Within PBEsol, 2H-SiC (P63mc) (started as wurtzite) is found to have a relative energy vs. the R3m polymorph of 2.44 meV/atom.